Simulation summary

We ran PBE0 on Ta incorporated on the Hf sublattice paired with Mg incorporated on the Hf sublattice in o-hafnium(IV) oxide in No. 29 (remark: some electrons of Mg_Hf–Ta_Hf(-5) may be the host's own; Mg_Hf–Ta_Hf(-5) may not be converged; some electrons of Ta_Hf(-3) may be the host's own) and found that its complex binding energy ((Mg_Hf-Ta_Hf) (q = -5) formed from Mg_Hf (q = -2) + Ta_Hf (q = -3), positive = bound) is -0.64 eV. When a Si self-interstitial paired with a Sb substitutional in diamond cubic elemental silicon is calculated with HSE (remark: Sb_Si–Si_i(+1) is lower with its parts further apart), the complex binding energy (Fermi energy at mid-gap, positive = bound) is -0.19 eV. When Al on Zr's site next to Sr on Zr's site in monoclinic ZrO2 in P21/c is calculated with PBE0, the complex binding energy ((Al_Zr-Sr_Zr) (q = -3) formed from Al_Zr (q = -1) + Sr_Zr (q = -2), positive = bound) is 0.24 eV. When In on Ge's site next to interstitial O in diamond-cubic Ge in Fd-3m is calculated with r²SCAN, the complex binding energy ((In_Ge-O_i) (q = -1) formed from In_Ge (q = -1) + O_i (q = 0), positive = bound) is -0.06 eV. When Si incorporated on the Hf sublattice paired with F incorporated on the O sublattice in hafnium zirconate (HfZrO4) in No. 7 (chemically ordered alloy) is calculated with r²SCAN (remark: some electrons of F_O–Si_Hf(-3) may be the host's own; some electrons of Si_Hf(-2) may be the host's own), the complex binding energy ((F_O-Si_Hf) (q = -3) formed from F_O (q = -1) + Si_Hf (q = -2), positive = bound) is 0.82 eV. We ran r²SCAN on a Ga-site vacancy paired with C incorporated on the Ga sublattice in wurtzite gallium mononitride in No. 186 and found that its complex binding energy ((C_Ga-V_Ga) (q = +2) formed from C_Ga (q = +1) + V_Ga (q = +1), positive = bound) is 1.11 eV, its complex binding energy ((C_Ga-V_Ga) (q = +1) formed from C_Ga (q = +1) + V_Ga (q = 0), positive = bound) is 1.27 eV, its complex binding energy ((C_Ga-V_Ga) (q = 0) formed from C_Ga (q = +1) + V_Ga (q = -1), positive = bound) is 1.86 eV, its complex binding energy ((C_Ga-V_Ga) (q = -1) formed from C_Ga (q = +1) + V_Ga (q = -2), positive = bound) is 2.16 eV and its complex binding energy ((C_Ga-V_Ga) (q = -2) formed from C_Ga (q = +1) + V_Ga (q = -3), positive = bound) is 2.41 eV. When C on O's site next to a vacancy of O in alpha-quartz SiO2 in P3221 is calculated with PBE0 (remark: C_O–v_O(-1) has rearranged away from the named sites), the complex binding energy ((C_O-V_O) (q = -1) formed from C_O (q = -1) + V_O (q = 0), positive = bound) is 1.72 eV. We ran HSE on C on O's site next to Si on Ga's site in beta-Ga2O3 in C2/m (remark: C_O–Si_Ga(+5) may not be converged) and found that its complex binding energy (Fermi energy at mid-gap, positive = bound) is -0.89 eV. We ran PBE0 on Zn incorporated on the Al sublattice paired with O incorporated on the N sublattice in wurtzite aluminium nitride and found that its complex binding energy ((O_N-Zn_Al) (q = +1) formed from O_N (q = +1) + Zn_Al (q = 0), positive = bound) is 0.39 eV and its complex binding energy ((O_N-Zn_Al) (q = 0) formed from O_N (q = +1) + Zn_Al (q = -1), positive = bound) is 1.09 eV. We ran r²SCAN on an O-site vacancy paired with Ga incorporated on the Al sublattice in alpha-aluminum(III) oxide and found that its complex binding energy ((Ga_Al-V_O) (q = +2) formed from Ga_Al (q = 0) + V_O (q = +2), positive = bound) is 0.22 eV, its complex binding energy ((Ga_Al-V_O) (q = 0) formed from Ga_Al (q = 0) + V_O (q = 0), positive = bound) is 1.37 eV and its complex binding energy ((Ga_Al-V_O) (q = -1) formed from Ga_Al (q = -1) + V_O (q = 0), positive = bound) is 2.02 eV. We ran HSE on C incorporated on the Si sublattice paired with Al incorporated on the Si sublattice in beta-trisilicon tetranitride (remark: C_Si(-4) can rearrange into a lower defect; some electrons of C_Si(-4) may be the host's own; C_Si(-4) may not be converged) and found that its complex binding energy (Fermi energy at the conduction band edge, positive = bound) is -1.35 eV. When N on C's site next to S on C's site in 4H-SiC in P63mc is calculated with HSE, the complex binding energy (Fermi energy at the valence band edge, positive = bound) is -0.90 eV, the complex binding energy (Fermi energy at mid-gap, positive = bound) is -0.90 eV, the complex binding energy (Fermi energy at the conduction band edge, positive = bound) is 0.44 eV and the complex binding energy (neutral pair from neutral constituents, positive = bound) is 0.44 eV. When an O-site vacancy paired with N incorporated on the O sublattice in hexagonal lanthanum sesquioxide in No. 164 is calculated with HSE (remark: the host may rearrange around N_O(+2); a level of N_O–v_O may be missing), the complex binding energy ((N_O-V_O) (q = +4) formed from N_O (q = +2) + V_O (q = +2), positive = bound) is -0.33 eV.